At the r2SCAN level, the neutral Ga self-interstitial (Gaᵢ) in GaZn₃Cu₄La₂ [P-4m2, tetragonal] (30 atoms/cell) shows a maximum change in position of a host atom of 2.519 Å.